## Sr6Ge2N (space group P2_1/c, #14)
r2SCAN results
shear modulus of elasticity: 18.5 GPa
Young's modulus (Y): 44.9 GPa
Poisson coefficient: 0.21
density: 3.91 g cm⁻³
modulus of hydrostatic compression: 25.3 GPa
A^U: 0.55

## CaPtSn3 (space group I4mm, #107)
r2SCAN results
shear modulus of elasticity: 10.8 GPa
Young's modulus (Y): 30.7 GPa
Poisson coefficient: 0.43
density: 7.68 g cm⁻³
modulus of hydrostatic compression: 70.5 GPa
A^U: 0.79

## BaMg2Zn2Ge2 (space group R-3m, #166)
r2SCAN results
shear modulus of elasticity: 26.8 GPa
Young's modulus (Y): 68.1 GPa
Poisson coefficient: 0.27
density: 5.03 g cm⁻³
modulus of hydrostatic compression: 49.3 GPa
A^U: 1.9

## C15H8BrNS2 (space group P-1, #2)
r2SCAN+rVV10 results
shear modulus of elasticity: 4.8 GPa
Young's modulus (Y): 12.7 GPa
Poisson coefficient: 0.32
density: 1.82 g cm⁻³
modulus of hydrostatic compression: 11.0 GPa
A^U: 9.0

## CoNi (space group Pnma, #62)
r2SCAN results
shear modulus of elasticity: 105 GPa
Young's modulus (Y): 272 GPa
Poisson coefficient: 0.30
density: 9.21 g cm⁻³
modulus of hydrostatic compression: 224 GPa
A^U: 0.45
expt.: CoNi (fcc, Fm-3m): shear modulus = 69.6 GPa, Young's modulus = 183.4 GPa (tensile test)

## Ti2Rh2Au (space group P4/mbm, #127)
r2SCAN results
shear modulus of elasticity: 60.1 GPa
Young's modulus (Y): 163 GPa
Poisson coefficient: 0.36
density: 10.6 g cm⁻³
modulus of hydrostatic compression: 188 GPa
A^U: 0.54

## Ca2PdNbO6 (space group P21/m)
r2SCAN results
shear modulus of elasticity: 72.2 GPa
Young's modulus (Y): 188 GPa
Poisson coefficient: 0.30
density: 5.16 g cm⁻³
modulus of hydrostatic compression: 156 GPa
A^U: 0.27

## VZn8 (space group I4/mmm, #139)
r2SCAN results
shear modulus of elasticity: 43.5 GPa
Young's modulus (Y): 113 GPa
Poisson coefficient: 0.30
density: 7.49 g cm⁻³
modulus of hydrostatic compression: 95.4 GPa
A^U: 0.70

## BaMgSnAs2 (space group Cmc2_1, #36)
r2SCAN+rVV10 results
shear modulus of elasticity: 18.8 GPa
Young's modulus (Y): 48.5 GPa
Poisson coefficient: 0.29
density: 4.78 g cm⁻³
modulus of hydrostatic compression: 37.9 GPa
A^U: 0.87

## NiSb2F12 (space group P-1, #2)
r2SCAN+U+rVV10 results
shear modulus of elasticity: 21.5 GPa
Young's modulus (Y): 52.2 GPa
Poisson coefficient: 0.21
density: 4.66 g cm⁻³
modulus of hydrostatic compression: 29.2 GPa
A^U: 0.45

## Zr3RhZn2 (space group P4/mmm, #123)
r2SCAN results
shear modulus of elasticity: 38.6 GPa
Young's modulus (Y): 105 GPa
Poisson coefficient: 0.37
density: 7.76 g cm⁻³
modulus of hydrostatic compression: 131 GPa
A^U: 0.52

## In2Se2S (space group I4_1md, #109)
r2SCAN+rVV10 results
shear modulus of elasticity: 7.5 GPa
Young's modulus (Y): 20.1 GPa
Poisson coefficient: 0.33
density: 4.23 g cm⁻³
modulus of hydrostatic compression: 19.6 GPa
A^U: 15

## MgAg4Zn3 (space group P4/mmm, #123)
r2SCAN results
shear modulus of elasticity: 27.0 GPa
Young's modulus (Y): 74.0 GPa
Poisson coefficient: 0.37
density: 8.45 g cm⁻³
modulus of hydrostatic compression: 95.9 GPa
A^U: 10

## NaBa3Eu3Si6O20 (space group Ama2, #40)
r2SCAN results
shear modulus of elasticity: 44.3 GPa
Young's modulus (Y): 114 GPa
Poisson coefficient: 0.29
density: 4.65 g cm⁻³
modulus of hydrostatic compression: 90.7 GPa
A^U: 0.07

## Sr2Bi2O7 (space group Imma)
r2SCAN results
shear modulus of elasticity: 65.0 GPa
Young's modulus (Y): 165 GPa
Poisson coefficient: 0.27
density: 7.03 g cm⁻³
modulus of hydrostatic compression: 117 GPa
A^U: 0.16

## C11H12O2S2 (space group P2_1, #4)
r2SCAN+rVV10 results
shear modulus of elasticity: 3.7 GPa
Young's modulus (Y): 10.0 GPa
Poisson coefficient: 0.35
density: 1.50 g cm⁻³
modulus of hydrostatic compression: 10.1 GPa
A^U: 5.9